Computed values

Q: What does DFT-PBEsol give for randomly placed In atoms on Al sites in NiAl in Pm-3m (25.0 per 100 lattice sites, or 50% of the Al sites)?
A: The root-mean-square displacement of the atoms from their lattice sites is 0.14 Å and the largest principal strain against the perfect crystal at equal volume (in any cell, uncertain by up to 2 points) is 0.4 %.